First-principles data

Formula & Space group & Theory & Bulk modulus B0 [GPa] & expt. \\
\hline
CuNi3Al4 & Im-3m & MACE-MPA-0 (machine-learned potential) & 163 & - \\
orthorhombic ZrNiSi2 & Pmn21, no. 31 & PET-OMat-S (machine-learned potential) & 139 & - \\
cubic AlIn3As4 & P-43m, no. 215 & PET-OMAD-S (machine-learned potential) & 57 & - \\
triclinic Ba4SeS7 & P1, no. 1 & MACE-MPA-0+D3(BJ) (machine-learned potential) & 38 & - \\
tetragonal AlInP2 & P-4m2, no. 115 & PET-OMat-S (machine-learned potential) & 71 & - \\
GaAlN2 & Pmn21 & PBE & 183 & - \\
cubic BaEu3O4 & Pm-3m, no. 221 & PBE & 86 & - \\
orthorhombic Co4HfZrSi2Ge2 & Amm2, no. 38 & MACE-MPA-0 (machine-learned potential) & 172 & - \\
zinc-blende ZnO & - & AM05 & 141 & ZnO (zincite, P63mc): bulk modulus 141.1 GPa (adiabatic) \\
orthorhombic Pd5PtGe3 & Amm2, no. 38 & MACE-MPA-0 (machine-learned potential) & 160 & - \\
rock-salt yttrium antimonide & - & r2SCAN & 64 & bulk modulus 58 GPa \\
Pt & Fm-3m & EAM (force field) & 281 & bulk modulus 278.3 GPa (fcc) \\
rhombohedral Zr5CN4 & R-3m, no. 166 & MACE-MPA-0 (machine-learned potential) & 256 & - \\
monoclinic SnGe4SiN8 & Pm, no. 6 & PET-OMAD-S (machine-learned potential) & 141 & - \\
CuAu-type InGaP2 & - & PBE+D4 & 74 & - \\
monoclinic B4P3N & Cm, no. 8 & LDA & 199 & - \\